| Formula | Symmetry | System | Theory | Average volume per atom [Å3/atom] |
|---|---|---|---|---|
| In6N5P | P3m1 | (0001) plane strained biaxially by +1.6% | GFN1-xTB (tight binding) | 19.1 |